Computed values

Task: estimate the SOGGA result for O on the N site in LiUN$_{2}$ (space group I4$_{1}$/amd) (1-in-16 replacement) (remark: doubtful: it includes the strain energy of another functional's geometry).
Answer: energy of substitution -2.33 eV